| crystal | space group | functional | remark | result | expt. |
|---|---|---|---|---|---|
| ZrGeSiO6 | P312, trigonal | AFQMC on the volume (against r2SCAN) | - | AFQMC volume correction -0.4 % | - |
| BeFeN2 | I-42d | DFT (r2SCAN) | - | total magnetic moment per atom 0.00 μB/atom | - |
| SrCa7V6O14 | R-3 | r2SCAN+U | - | atomic volume 12.2 Å^3/atom | - |
| SnMgLa2Te6 | Pmm2, orthorhombic | r2SCAN+rVV10 | - | atomic volume 32.2 Å^3/atom | - |
| AlMgSr2N3 | P-1, triclinic | DFT (r2SCAN) | - | density 4.15 g cm⁻³; energy relative to the most stable decomposition products 16 meV/atom; cohesive energy per atom 4.40 eV atom⁻¹ | - |
| Mn6CdLi7S7Br7 | P3, trigonal | r2SCAN+U+rVV10 | - | formation energy -1.33 eV atom⁻¹ | - |
| AlLi3F6 | C2/m, monoclinic | r2SCAN0 | - | formation energy -3.52 eV atom⁻¹ | AlLi3F6 (rhomb): formation enthalpy = -3376.5 kJ/mol (298 K) |
| HgCuF8 | P-1, triclinic | DFT (r2SCAN) | the magnetic order is undecided | largest local moment 0.56 μ_B; magnetic polarization J 0.09 T; energy of the lowest non-ferromagnetic order relative to the ferromagnetic state 0.0 meV per magnetic atom | - |